Calculated properties

Calculations on the (001) surface plane of Al₈In (space group I4/mmm, No. 139) (6.0 Å film) with HSE06 yield a vacuum work function of 4.51 eV. Calculations on the (010) surface plane of Bi₆LaY₅ (space group C2/m, No. 12) (6.7 Å film) with PBEsol yield an electronic DOS in a window of about ±0.2 eV centered on the Fermi energy of 0.629 states/eV per atom. With HISS+SOC, we obtain for the (100) surface plane of Cs₂SbTl (space group Imm2, No. 44) (13.8 Å film) an ionization energy of 2.26 eV. With LDA, we obtain for the (001) surface plane of O₄Sr₅ (space group I4/m, No. 87) (10.4 Å film) an ionization energy of 2.44 eV. Calculations on the (110) surface of Ta2MnRu (space group P4/mmm) (6.5 Å film) with PBEsol yield a net magnetization of 0.00 μB/atom. Calculations on the V_Se⁰ defect (next to 4 Ni) in GaNi₅Se₈ (space group I4̄m2, No. 119) (28-atom cell, from the pure elements) with PBEsol yield an E_form of 1.92 eV. Calculations on a neutral C vacancy (next to 4 Nb and 2 Ta) in HfTaNbC3 (space group P4mm) (48-atom cell, from the pure elements) with PBEsol yield an E_form of 0.29 eV. With HSE06+D3, we obtain for an isolated sheet of S₄Se₂Sn₃ (space group R3, No. 146) (1 layer) an average distance from each atom to its closest neighbor of 2.588 Å, an out-of-plane distance between the outermost atoms of 3.035 Å and a length of lattice vector a of 6.410 Å. With N12, we obtain for a sheet of Ga6Te4SeS (space group Cm) (1 layer) (remark: doubtful) an ionization energy of 5.06 eV. With PBEsol, we obtain for the Bi_Sn defect in Pt₉ScSn₂ (space group P4/mmm, No. 123) (1 in 4) a substitution energy of 1.62 eV. With r2SCAN+SOC, we obtain for ordered InP₀.₅Sb₀.₅ (space group P3̄m1, No. 164) an electronic DOS in a window of about ±0.4 eV centered on the Fermi energy of 0.397 states/eV per atom. Calculations on the W_Pu defect in plutonium dihydride (space group Fm3̄m, No. 225) (1 in 8) with LDA (remark: not the ground state) yield an electronic DOS in a window of about ±0.4 eV centered on the Fermi energy of 1.616 states/eV per atom, a spin polarisation of the electronic states near the Fermi level of 81.62 %, a net spin magnetization integrated over the cell of 37.98 μ_B and a largest local magnetic moment (spin contribution) of 4.170 μ_B. With r2SCAN, we obtain for the (110) surface plane of AgCu₅Ni₂ (space group Pmm2, No. 25) (10.4 Å film) a vacuum work function of 4.83 eV. With PET-MAD-S 1.6 (machine-learned potential), we obtain for AlFrPo₂ (space group C2/c, No. 15) (remark: doubtful: it relaxed to a cell whose proportions differ from the given one's by over 8%; without LO-TO splitting) a highest-frequency Γ mode without LO–TO splitting of 321 1/cm. With BEEF-vdW, we obtain for TaRh2Zn (space group I4/mmm) an electronic DOS in a window of about ±0.4 eV centered on the Fermi energy of 0.363 states/eV per atom. Calculations on La₄Sn₃ (space group I4̄3d, No. 220) with PET-OMAD-S (machine-learned potential) yield a formation enthalpy of -0.76 eV per atom. Calculations on As₂BaO₈Se (space group C2/m, No. 12) with sX-LDA yield a calculated E_g of 3.19 eV. With vdW-DF-cx, we obtain for the (110) surface plane of Ni₃Y₂ (space group Cmce, No. 64) (8.8 Å film) (remark: doubtful: it includes the strain energy of another functional's geometry) a surface energy γ of 1.80 J/m². With HSEsol, we obtain for ScPbIO6 (space group P312) a calculated E_g of 3.24 eV. Calculations on the (112̄0) surface plane of Al₂C₂CrNb₃ (space group P3m1, No. 156) (4.6 Å film) with PET-OMat-S (machine-learned potential) yield a surface energy γ of 2.40 J/m². Calculations on Pt₃S₃Se₇Sn₂ (space group P3m1, No. 156) with r2SCAN+rVV10 yield an electronic DOS in a window of about ±0.4 eV centered on the Fermi energy of 0.116 states/eV per atom. With r2SCAN+SOC, we obtain for the (100) surface of In2GaPSb2 (space group I-4m2) (8.7 Å film) a CBM depth below vacuum of 3.94 eV. With mBEEF, we obtain for the V_Ga⁰ defect (4-fold site) in Ca₂Ga₃Pd₄Sb (space group P4̄m2, No. 115) (30-atom cell) an electronic DOS in a window of about ±0.4 eV centered on the Fermi energy of 0.448 states/eV per atom. With LDA, we obtain for the (110) surface plane of B2 AuSc (19.0 Å film) a vacuum work function of 3.90 eV.